formula; space group; method; V/N [Å³/atom]
IrO2F2; #43; DFT (r2SCAN); 11.8